First-principles data

non-crystalline Ga2O3, O atom (of a hydroxyl; neighbours Ga at 1.84 Å (which has 4 O), Ga at 2.10 Å (5 O); H at 1.003 Å; 1.0 Å from the defect) at interstitial H (charge -1; as a hydroxyl; nearest metals Ga at 2.5 Å, Ga at 2.5 Å, Ga at 2.8 Å, Ga at 3.0 Å and Ga at 3.0 Å) by HSE06 ΔSCF on r²SCAN geometries (remark: a learned potential made the glass; metals trap two of the electrons, and in HSE06 such forms are almost never as stable as charge +1; includes a lasting rearrangement of the glass; without the cell's charged background, about 0.2 eV higher per unit of positive charge) => O 1s chemical shift in binding energy, referenced to the average of all O sites in the defect-free film 0.52 eV
pair of neutral Kr and Pd atoms in vacuum, lowest-lying state found, central collision (b = 0), energy in the centre-of-mass frame by scalar-relativistic Hartree-Fock (remark: not checked against measurements) => turning-point distance for a collision energy of 1000 eV 0.659 Å, turning-point distance for a collision energy of 3000 eV 0.4684 Å
an O vacancy near the interface of amorphous HfO2 on monolayer WSe2, 2.0 Å into the amorphous HfO2 from interface 2, at a site bonded to 3 Hf by HISS (remark: one site in one model; the defect moves or rebonds away from this site; a lower structure may be missing; the same calculation in HSE06 missed its lab check) => effective electron correlation energy, U_eff, of the defect in charge state +1 -2.17 eV
interstitial O in amorphous In-Zn oxide (In:Zn = 1:5), at a site where it rests at charge 0 as a peroxide ion, with O bonded to Zn at 1.99 Å, In at 2.21 Å, and O bonded to Zn at 2.03 Å, In at 2.20 Å, In at 2.47 Å by r2SCAN (remark: a learned potential made the glass; not checked against measurements, and a related check on crystals missed; a single hole may be bound too weakly; one site in one model; includes a lasting rearrangement of the glass) => (0/1-) acceptor level below the conduction band 0.45 eV, (1-/2-) double acceptor level below the conduction band 0.64 eV, (0/1-) acceptor level above the valence band 0.55 eV, (1-/2-) double acceptor level above the valence band 0.35 eV
hydroxyl-terminated α-Al2O3(0001) (15.3 μ-OH/nm²), band of the bend of OH bonded to two Al (the highest in wavenumber of 4 such; one mode per cell) at the reacting site after the step O-H* + O-MoF5* → (O)2MoF4* + HF (earlier: MoF6 binds at O-H and loses F as HF), simulation cell of 1.4 nm² by r²SCAN+rVV10 (remark: such values missed their lab check in r2SCAN+rVV10; the product may have lower forms) => harmonic frequency ω 1058 cm-1, vibrational wavenumber in the harmonic approximation with hydrogen exchanged for deuterium 797 cm-1
GeH4 adsorbate on 4H-SiC(0001) with a complete Si–OH termination layer, non-dissociative adsorption, θ = 1.02 nm⁻² by r²SCAN+rVV10 (remark: an idealized termination) => distortion energy of the surface on adsorption 0.00 eV, distortion energy of the adsorbate, E_dist,ads 0.00 eV, interaction energy of the strained adsorbate and surface in the distortion/interaction analysis -0.20 eV, nonlocal correlation contribution to the adsorption energy (dispersion) -0.13 eV, ΔZPE of adsorption 0.03 eV, maximum harmonic frequency of the adsorbate 2172 cm-1
a-SiO2 (4.1 OH/nm²), C atom (in C8H11O2Si; bonded to 3 H and O; one of 2 alike) of the adsorbed product of the step O-H* + SiPh(OMe)3 → O-SiPh(OMe)2* + MeOH, adsorbed at a surface density of 0.69 × 10¹⁴ per cm² by r²SCAN on r²SCAN+rVV10 geometries (remark: one small patch, and a learned potential made the glass; the surface is metastable, as it has a lower form; the product may have lower forms) => Bader effective charge of carbon in the ground state 0.51 e, final-state Bader charge of C, including the core-hole charge -0.55 e, adsorbate's uptake of Bader electrons in response to core ionisation (overstates the charge transfer) 0.05, difference between the highest and lowest initial-state C 1s shifts of like atoms 0.06 eV
orthorhombic LaPtAl in #62, at the r2SCAN equilibrium geometry, lattice constants ordered b < a < c by LAK + Boltzmann transport with a constant mean free path (remark: the same calculation in r2SCAN missed its lab check; the mean Hall coefficient's sign depends on the scattering that is assumed) => 295 K ordinary Hall coeff. (low field, B along a, − for electrons, + for holes) -0.582 ×10⁻¹⁰ m³/C, low-field Hall coefficient R_0 for H ∥ b at T = 295 K -14.3 ×10⁻¹⁰ m³/C, low-field ordinary Hall coefficient R_H at 295 K for B ∥ c -1.53 ×10⁻¹⁰ m³/C, ordinary Hall effect (OHE) coefficient averaged over orientations at 295 K (weak field, negative for electrons) -5.46 ×10⁻¹⁰ m³/C
ZrO2 (polar orthorhombic Pca2₁) doped with Lu on 6.25% of the cation sublattice and charge-balanced by vacancies on 1.56% of O sites, σ = 0, Zr30Lu2O63 SQS (one configuration), homogeneous P reversal through P4_2/nmc by r2SCAN (remark: not checked against measurements) => barrier height for polarization switching 30.1 meV per formula unit, energy of the switched state referenced to the as-built state, dopants staying on the same sites 8.7 meV per formula unit, P_s along c (ΔP/2) 47.1 μC/cm2
reaction Ru(CH2CHCHCH2)(PhEt)* + O* → Ru(PhEt)* + CH2CHCHCH2O* on Ru(0001), PhEt: ethylbenzene by r²SCAN+rVV10//rev-vdW-DF2 (remark: this method puts whole depositions too far uphill) => reaction energy E_rxn, non-interacting separate adsorbates 0.26 eV
NO adsorbed on the (110) facet of Mo3Si with Si as the terminating layer by rev-vdW-DF2 (remark: this method missed its lab check) => energy of adsorption (negative = exothermic) -2.35 eV, formation energy relative to NH3(g), H2O(g) and H2(g) 1.87 eV
the gas-phase reaction SnH2(py) → SnH2 + pyridine, py: pyridine by a collision-limit estimate on CCSD(T)//PBE0-D3(BJ) (remark: not checked against measurements) => maximum possible log10 k∞ at 200 °C, k∞ in s⁻¹ 6.6, maximum possible log10 k∞ at 300 °C, k∞ in s⁻¹ 8.4, maximum possible log10 k∞ at 400 °C, k∞ in s⁻¹ 9.6
otherwise clean Ge(001)-2×1, reaction BH* → B* + H* (decomposition of an adsorbed fragment; the group's H moves to a surface Ge atom that is two bonds from its site) bridging the two atoms of one dimer (Ge and Ge), 2.56 nm² cell by r²SCAN+rVV10 => formed H-Ge bond length in the final state (FS) 1.55 Å
EtOH adsorbed on hydroxylated wurtzite ZnO(0001), with 5.6 bridging OH per nm², non-dissociative adsorption, θ = 0.92 nm⁻² by rev-vdW-DF2//r²SCAN+rVV10 (remark: not checked against measurements; the slab has an unscreened polarization field; at best metastable, as a reacted form is lower in r2SCAN+rVV10; a bond of the surface opens) => adsorption energy, defined as E(adsorbate/surface) − E(surface) − E(free adsorbate) -1.13 eV
otherwise hydrogen-covered silicon (001)-(2×1) surface with SB steps in the rebonded configuration, reaction Si2H6(g) → Si2H5* + H* (dissociative adsorption) at two neighbouring rebonded atoms at a step's foot (bare Ge and bare Ge), surface supercell of 4.73 nm² by r²SCAN+rVV10 (remark: this method missed its lab check on barriers) => transition-state energy relative to the adsorbed state 0.07 eV, transition-state energy relative to the separated reactants -0.37 eV, E_a,rev 1.72 eV, ΔE‡_overall, largest rise from any state to a subsequent one 0.07 eV
Si0.5Ge0.5(001)/SiO2 heterostructure with the Si0.5Ge0.5 epitaxially strained to Si, Si atom (bonded to 2 Si at 2.40 to 2.41 Å and 1 Ge at 2.42 Å; 0.0 Å from the defect's centre; 0.5 Å into the Si0.5Ge0.5 from the interface) at a Si dangling bond (backed by two Si and one Ge) (charge -1; 0.5 Å into the Si0.5Ge0.5 from the interface) in a stack by HSE06 (remark: one small model of the interface; the alloy is an ordered stand-in) => silicon partial atomic charge (IAO scheme, ground state) -0.25 e
Mo self-diffusion along the Σ9 (114)[1-10] symmetric tilt grain boundary in bcc Mo by r2SCAN (remark: this method missed its lab check) => E_a along [1-10], with any defect formation energy included 2.10 eV, E_a along [22-1], with any defect formation energy included 2.39 eV, activation energy in the easiest direction minus the bulk value -2.32 eV
amorphous In-Ga-Zn oxide (In:Ga:Zn = 5:1:6), O atom (bonded to 3 In and 1 Zn at 2.06 to 2.23 Å), defect-free, quenched sample 1 by r2SCAN (remark: such values missed their lab check; a learned potential made the glass) => electric quadrupole coupling constant C_Q of the O-17 nucleus 2.34 MHz, quadrupolar asymmetry 0.74
TiCl4 adsorbed on a bare IrO2(110) slab, non-dissociative adsorption, θ = 0.83 nm⁻² by r²SCAN+rVV10 (remark: partly dissociated, with a bond stretched by over 18%; the thin slab distorts; at best metastable, as a reacted form is lower in r2SCAN+rVV10) => shortest Ti_ads–Ir_surf bond distance 2.50 Å, shortest Cl_ads–Ir_surf bond distance 2.37 Å, largest-magnitude change in Ti-Cl bond length on adsorption (signed) 0.446 Å
Cu, Cu-vacancy-assisted migration of Cu-site Mn, path: the lowest for long-range travel by RPBE => migration energy ΔE_m 0.63 eV
the aqueous conversion of [Pb(NH3)2(OH)(H2O)]⁺ (distorted seesaw, singlet) to [Pb(NH3)2(OH)]⁺ (trigonal pyramidal, singlet), balanced by liquid water by PBE0-D3(BJ)/SMD//B3LYP-D4 with no outer waters (remark: not checked against measurements) => change in standard Gibbs free energy at 25 °C -6.9 kJ/mol
surface reaction HCN(a) → CH(a) + N(a) on Ir(111) at a pre-existing CH coverage of 5.8 nm⁻², A = 1.03 nm² by r²SCAN+rVV10//rev-vdW-DF2 (remark: the same calculation in rev-vdW-DF2 missed its lab check on clean surfaces' barriers) => activation energy from the adsorbed reactant 1.28 eV, reverse activation barrier from the separately adsorbed products 1.88 eV, apparent activation barrier, referenced to the gas-phase reactant 0.16 eV, transition-state energy relative to that on the clean surface, both referenced to the gas phase 0.96 eV
a-In–Ga–Zn–O with cation ratio In:Ga:Zn = 1:3:2, Zn atom (bonded to 5 O; 3.73 Å from the defect) at interstitial H (charge -1; as a hydroxyl; nearest metals Ga at 2.4 Å, Zn at 2.6 Å, In at 2.9 Å, Zn at 3.0 Å and Zn at 3.0 Å) by HSE06 on r²SCAN geometries (remark: such values missed their lab check; a learned potential made the glass; metals trap two of the electrons, and in HSE06 such forms are almost never as stable as charge +1; includes a lasting rearrangement of the glass) => ⁶⁷Zn quadrupolar coupling constant C_Q -17.7 MHz
5-atom Pd cluster on CH3-terminated Si(111), with one CH3 per top-layer Si atom by r²SCAN+rVV10 (remark: this method missed its lab check; reactions weren't searched for, so a lower one may exist) => ΔE (surface-bond-breaking vs lowest-energy intact configuration) -6.58 eV
gas-phase dissociative ionization e⁻ + HfCp2H → HfCpH + Cp⁺ + 2 e⁻ by ωB97M-V//ωB97X-D3(BJ) (remark: not checked against measurements; a ground state's spin is unsure; spin-contaminated; a structure keeps a stray imaginary mode) => minimum energy thermochemically required for the reaction at 0 K 13.18 eV
gaseous NS⁻, triplet, anion of: nitrogen monosulfide by ωB97X-D3(BJ) => Hirshfeld partial charge on nitrogen -0.51 e, Hirshfeld partial charge on sulfur -0.49 e, Hirshfeld N_α − N_β for the N atom 1.21, Hirshfeld N_α − N_β for the S atom 0.79
Sb3 cluster adsorbed on the bare TiN(111) surface with Ti termination, lowest-energy structure found, unreacted with the surface by PBEsol (remark: the same calculation in r2SCAN+rVV10 missed its lab check; includes a change of the slab's own moment; the slab's magnetism may be an artefact) => E_b/n relative to isolated adatoms (positive = attractive) 0.06 eV, energy to remove one atom from the cluster as an isolated adatom 0.13 eV, binding energy per atom relative to free atoms (positive = bound) 5.10 eV
tetragonal (P42/nmc) HfO2 with Y on 3.12% of the cation sites and Nb on 3.12% of the cation sites, stress-free, one quasi-random Hf30YNbO64 cell by r²SCAN+rVV10 => O effective coordination number 3.2, average first-shell bond length of O 2.133 Å
zinc-blende ZnS(110), with one H2S for each top Zn, a third of them split into SH and H, C atom (in C6H18HfN3; bonded to 3 H and N; one of 6 alike) of the adsorbed product of the step S-H* + Hf(NMe2)4 → S-Hf(NMe2)3* + HNMe2, adsorbed at a surface density of 0.82 × 10¹⁴ per cm² by r²SCAN+rVV10 (remark: the surface is metastable, as it has a lower form; the product may have lower forms) => shortest C–H bond length 1.09 Å, C-H bond length (max) 1.10 Å, C-N bond distance 1.44 Å, z − z(top heavy atom of the adsorbate-free surface) 3.6 Å
Zr2InC MAX phase, r2SCAN lattice parameters and atomic positions by LAK => ρλ along the a axis at constant λ 16.0 ×10⁻¹⁶ Ω m², ρ₀λ product along c (constant mean free path approximation) 73.3 ×10⁻¹⁶ Ω m², ρλ product (constant mean free path, from the direction-averaged conductivity) 21.6 ×10⁻¹⁶ Ω m²
reaction Al(CH3CH(CH2)CH3)3* → Al(CH3CH(CH2)CH3)2* + CH3CH(CH2)CH3* on Al-terminated θ-CuAl2(001) precovered with 21.9 Cu per nm², A = 1.83 nm² by rev-vdW-DF2 (remark: this method missed its lab check on clean surfaces' barriers; the layer has a lower arrangement that the search missed; the layer is metastable) => activation energy from the adsorbed reactant 0.22 eV, apparent activation barrier, referenced to the gas-phase reactant -2.01 eV
an adlayer of CN on Si-terminated NbSi2(10-12), 1.53 nm² cell by optB88-vdW//rev-vdW-DF2 (remark: not checked against measurements; the surface itself rearranges; may be far too high, as forms that rebuild the surface were set aside) => coverage-dependent average formation energy per adsorbate, θ = 12.4 nm⁻², relative to CH4, NH3 and H2 in the gas phase 2.30 eV